First-principles data

C3PbSi2 [P63mc, hexagonal], neutral Pb vacancy, 36-atom supercell
functional: GGA-PBEsol
mean outward shift of the defect site's first shell of neighbours: -0.560 Å
largest shift of a host atom: 1.061 Å

(111)-oriented fluorite-type cobalt disilicide surface [Fm-3m, cubic], 6.1 Å thick
functional: vdW-DF-cx
density of states within about 0.2 eV of the Fermi level: 0.546 states/eV per atom